According to TASK, missing O atom near the interface of amorphous HfO2 with amorphous SiO2 (3-coordinated site (all Hf) in amorphous HfO2, 2.7 Å away from interface 1) (remark: one site in one model; shallow levels aren't counted; includes a wider rearrangement of the stack; a lower structure may be missing) has a stable charge state q at E_F = E_V (amorphous HfO2) of 2 e and a charge state of lowest formation energy at the conduction band minimum of amorphous HfO2 of 0.00 e.